Calculated properties

We ran r²SCAN on Ta5Ti (P21/m, No. 11) and found that its Ti 3d PDOS per atom integrated over occupied states is 2.8, its centroid of the occupied Ti 3d PDOS (E_F = 0) is -1.28 eV, its Ta 5d PDOS per atom integrated over occupied states is 4.1 and its centroid of the occupied Ta 5d PDOS (E_F = 0) is -1.67 eV.

We ran r²SCAN on VP4 (C2/c) and found that its V 3d PDOS per atom integrated over occupied states is 4.0, its normalized first moment of the occupied V 3d projected density of states about the VBM is -1.75 eV, its P 3p PDOS per atom integrated over occupied states is 3.5 and its normalized first moment of the occupied P 3p projected density of states about the VBM is -4.72 eV.

We ran r²SCAN on Hf2ZrPd4As4 (Pm) and found that its As 4s PDOS per atom integrated over occupied states is 1.5, its centroid of the occupied As 4s PDOS (E_F = 0) is -12.06 eV, its As 4p PDOS per atom integrated over occupied states is 3.7 and its centroid of the occupied As 4p PDOS (E_F = 0) is -4.15 eV.

When TaCoTe2 (P3m1, No. 156) is calculated with r2SCAN+rVV10, the Co 3d PDOS per atom integrated over occupied states is 8.0, the normalized first moment of the occupied Co 3d projected density of states about the VBM is -2.02 eV, the Ta 5d PDOS per atom integrated over occupied states is 4.0, the normalized first moment of the occupied Ta 5d projected density of states about the VBM is -2.91 eV, the Te 5s PDOS per atom integrated over occupied states is 1.8 and the normalized first moment of the occupied Te 5s projected density of states about the VBM is -11.75 eV.

We ran r²SCAN on Zr3N4 (R-3m, No. 166) and found that its Zr 4d PDOS per atom integrated over occupied states is 2.0, its normalized first moment of the occupied Zr 4d projected density of states about the VBM is -3.87 eV, its N 2p PDOS per atom integrated over occupied states is 4.1 and its normalized first moment of the occupied N 2p projected density of states about the VBM is -3.23 eV.

We ran r2SCAN+rVV10 on CO2-I and found that its C 2p PDOS per atom integrated over occupied states is 1.7, its normalized first moment of the occupied C 2p projected density of states about the VBM is -4.11 eV, its O 2p PDOS per atom integrated over occupied states is 4.5 and its normalized first moment of the occupied O 2p projected density of states about the VBM is -2.64 eV.

We ran r²SCAN on Ca2YNi4Ga2 (C2/m) and found that its Ga 4p PDOS per atom integrated over occupied states is 2.8 and its centroid of the occupied Ga 4p PDOS (E_F = 0) is -2.78 eV.

When Ba7Ti2Nb4O21 (R-3m) is calculated with r²SCAN, the O 2p PDOS per atom integrated over occupied states is 5.0 and the normalized first moment of the occupied O 2p projected density of states about the VBM is -1.83 eV.

We ran r2SCAN+rVV10 on Bi6SrBa3Se13 (P21/m, No. 11) and found that its Ba 5p PDOS per atom integrated over occupied states is 6.0, its normalized first moment of the occupied Ba 5p projected density of states about the VBM is -12.62 eV, its Bi 6s PDOS per atom integrated over occupied states is 2.0, its normalized first moment of the occupied Bi 6s projected density of states about the VBM is -10.35 eV, its Bi 6p PDOS per atom integrated over occupied states is 2.3 and its Se 4p PDOS per atom integrated over occupied states is 4.8.

We ran r²SCAN on Mn4Ca3Si4 (I-43m, No. 217) and found that its Mn 3d PDOS per atom integrated over occupied states is 5.7, its normalized first moment of the occupied Mn 3d projected density of states about the VBM is -2.91 eV, its Si 3p PDOS per atom integrated over occupied states is 3.8 and its normalized first moment of the occupied Si 3p projected density of states about the VBM is -2.48 eV.

We ran r²SCAN on Fe2LaC3 (Cmcm, No. 63) and found that its La 5d PDOS per atom integrated over occupied states is 1.8, its centroid of the occupied La 5d PDOS (E_F = 0) is -3.41 eV, its La 4f PDOS per atom integrated over occupied states is 0.2, its centroid of the occupied La 4f PDOS (E_F = 0) is -2.05 eV, its Fe 3d PDOS per atom integrated over occupied states is 6.7 and its centroid of the occupied Fe 3d PDOS (E_F = 0) is -2.81 eV.

When Rh4Li8O11 (P1, No. 1) is calculated with r²SCAN, the Rh 4d PDOS per atom integrated over occupied states is 7.2, the centroid of the occupied Rh 4d PDOS (E_F = 0) is -3.26 eV, the O 2p PDOS per atom integrated over occupied states is 5.0 and the centroid of the occupied O 2p PDOS (E_F = 0) is -3.84 eV.